interface of β-AlIn$_{0.25}$Ga$_{0.75}$O$_3$ with β-AlGaO$_3$, coherently strained to (001)-oriented β-AlIn$_{0.25}$Ga$_{0.75}$O$_3$ | a dielectric-dependent hybrid+SOC (remark: this method failed a lab check: barrier for holes) | hole barrier from the first layer into the second -0.041 eV
interface of ZnO with MgZnO (12.5% Mg), coherently strained to (0001)-oriented GaN | HSE06+SOC (remark: this method failed a lab check: barrier for holes) | hole barrier from the first layer into the second 0.102 eV